We ran MACE-MPA-0 (machine-learned potential) on scandium(II) oxide (ScO) in R-3m and found that its enthalpy of formation is -2.91 eV atom⁻¹. We ran DFT-r2SCAN on BaCa3Co2Na2N2 in Fmmm and found that its enthalpy of formation is -0.14 eV atom⁻¹. When Fe4Ni3Pt in I4/mmm is calculated with RPA@PBEsol (remark: doubtful: it includes the strain energy of another functional's geometry), the enthalpy of formation is -0.13 eV atom⁻¹. When Sc2Pd in Fd-3m is calculated with DFT-r2SCAN, the enthalpy of formation is -0.69 eV atom⁻¹. When SnPtO4 in Cmmm is calculated with r2SCAN+D3(BJ)-ATM, the enthalpy of formation is -1.25 eV atom⁻¹. We ran PET-MAD-S 1.6 (machine-learned potential) on Rb2AuCl in R-3m and found that its enthalpy of formation is -1.21 eV atom⁻¹. When PdPtGe2S8 in C2/m is calculated with vdW-DF2 (remark: doubtful: it includes the strain energy of another functional's geometry), the enthalpy of formation is -0.23 eV atom⁻¹. We ran DFT (LDA) on a nanosheet of Ni2AsSe2 in P6_3/mmc (1 layer) (remark: doubtful: it includes the strain energy of another functional's geometry) and found that its enthalpy of formation is -0.19 eV atom⁻¹.